{"compound": "C1 Ge1 Si8", "space_group": "Cm, monoclinic", "system": "neutral carbon vacancy, 60-atom host supercell", "method": "r²SCAN", "avg. 1NN radial relaxation around the defect (+ outward, − inward) [angstrom]": -0.106, "maximum host-atom displacement Δr_max [angstrom]": 0.884}
{"compound": "In8As7Sb", "space_group": "P-4m2", "system": "neutral As vacancy (site 1 of 3), 32-atom cell", "method": "r²SCAN", "avg. 1NN radial relaxation around the defect (+ outward, − inward) [angstrom]": -0.273, "maximum host-atom displacement Δr_max [angstrom]": 0.283}
{"compound": "H2 K1 N1", "space_group": "P21212, orthorhombic", "system": "neutral nitrogen vacancy, 32-atom host supercell", "method": "r²SCAN", "avg. 1NN radial relaxation around the defect (+ outward, − inward) [angstrom]": 0.043, "maximum host-atom displacement Δr_max [angstrom]": 0.768}
{"compound": "B2 Ca1 Pt6", "space_group": "P-31m, trigonal", "system": "neutral boron vacancy, 27-atom host supercell", "method": "r²SCAN", "avg. 1NN radial relaxation around the defect (+ outward, − inward) [angstrom]": -0.047, "maximum host-atom displacement Δr_max [angstrom]": 0.108}
{"compound": "Cl3 Tl1 Zn1", "space_group": "C2/m, monoclinic", "system": "neutral zinc vacancy, 30-atom host supercell", "method": "PBEsol", "avg. 1NN radial relaxation around the defect (+ outward, − inward) [angstrom]": 0.165, "maximum host-atom displacement Δr_max [angstrom]": 0.581}
{"compound": "RaCdSbF", "space_group": "P4/nmm", "system": "neutral Sb-on-Cd antisite, 32-atom cell", "method": "r²SCAN", "avg. 1NN radial relaxation around the defect (+ outward, − inward) [angstrom]": 0.073, "maximum host-atom displacement Δr_max [angstrom]": 0.136}
{"compound": "Ca3 Cu7 Zn2", "space_group": "C2/m, monoclinic", "system": "neutral copper vacancy (6-fold site), 36-atom host supercell", "method": "r²SCAN", "avg. 1NN radial relaxation around the defect (+ outward, − inward) [angstrom]": 0.066, "maximum host-atom displacement Δr_max [angstrom]": 0.084}
{"compound": "PtAu5Cu6", "space_group": "Immm", "system": "neutral Cu vacancy (next to 7 Au, 4 Cu and 1 Pt), 36-atom cell", "method": "r²SCAN", "avg. 1NN radial relaxation around the defect (+ outward, − inward) [angstrom]": -0.024, "maximum host-atom displacement Δr_max [angstrom]": 0.066}
{"compound": "Hg4 S1 Se3", "space_group": "Pmm2, orthorhombic", "system": "neutral antisite selenium on the sulfur sublattice, 32-atom host supercell", "method": "r²SCAN", "avg. 1NN radial relaxation around the defect (+ outward, − inward) [angstrom]": 0.089, "maximum host-atom displacement Δr_max [angstrom]": 0.095}
{"compound": "S2 Se4 Sn2 Ta1", "space_group": "P3m1, trigonal", "system": "neutral tantalum vacancy, 36-atom host supercell", "method": "r2SCAN+D3(BJ)", "avg. 1NN radial relaxation around the defect (+ outward, − inward) [angstrom]": 0.046, "maximum host-atom displacement Δr_max [angstrom]": 0.142}
{"compound": "As6 Ga5 In1", "space_group": "P-4m2, tetragonal", "system": "neutral gallium vacancy (site 2 of 3), 24-atom host supercell", "method": "PBEsol", "avg. 1NN radial relaxation around the defect (+ outward, − inward) [angstrom]": -0.200, "maximum host-atom displacement Δr_max [angstrom]": 0.277}
{"compound": "Pt4 Sn1", "space_group": "C2/c, monoclinic", "system": "neutral platinum vacancy (11-fold site), 30-atom host supercell", "method": "r²SCAN", "avg. 1NN radial relaxation around the defect (+ outward, − inward) [angstrom]": -0.050, "maximum host-atom displacement Δr_max [angstrom]": 0.180}